Computed values

1. MgNi4Zn3 in P4/mmm: DFT (r2SCAN) volume-normalised absorption cross-section of a small spherical particle in water over 400–700 nm 25 μm²/μm³, volume-normalised absorption cross-section of a small spherical particle in water over 700–1350 nm 5.0 μm²/μm³